Within WC, MgCdZn2Si2O8 (space group C2) (-1.5% biaxial strain in the (010) plane) is found to have a CBM effective mass of 0.35 m_e.